First-principles data

CdIn4P4Se in R3m, V on In's site, site 3a at 0 0 0.8, in the growth that favours it most | r2SCAN+rVV10 with HSE06 band edges | midgap formation energy: 1.53 eV
BiCuOSe in P4/nmm, Mg on Cu's site, in the growth that favours it most | r2SCAN with HSE06 band edges | midgap formation energy: 1.98 eV